Calculations on Sn2Ge2Te5Se3 [P1] with WC (remark: doubtful: it includes the strain energy of another functional's geometry) yield an energy of mixing ΔE_mix (reference states: SnGeSe4 and SnGeTe4, both in space group P-42c) of -18.71 meV/atom.